We ran PBEsol+SOC on CrRu4 (I4/m) and found that its electronic DOS in a window of about ±0.2 eV centered on the Fermi energy is 1.232 states/eV per atom.

We ran v2-sregTM on MgAuAs (P63/mmc) (remark: doubtful) and found that its electronic DOS in a window of about ±0.2 eV centered on the Fermi energy is 0.248 states/eV per atom.

We ran r2SCAN on CoRuCuAl2 (P4mm) (+5.4% [001]/[100] shear strain) and found that its electronic DOS in a window of about ±0.2 eV centered on the Fermi energy is 0.658 states/eV per atom, its ΔE vs. the undeformed cell is 15.31 meV/atom and its shear component of the stress tensor is 7.363 GPa.

When Ti2CrCoPt2Al2 (Pmmm) ([100] axis strained by +1.5%, remaining dimensions unchanged) is calculated with r2SCAN (remark: doubtful), the electronic DOS in a window of about ±0.2 eV centered on the Fermi energy is 0.332 states/eV per atom, the spin polarization ratio near the Fermi energy is 93.74 % and the maximum atom-resolved spin moment is 1.529 Bohr magnetons.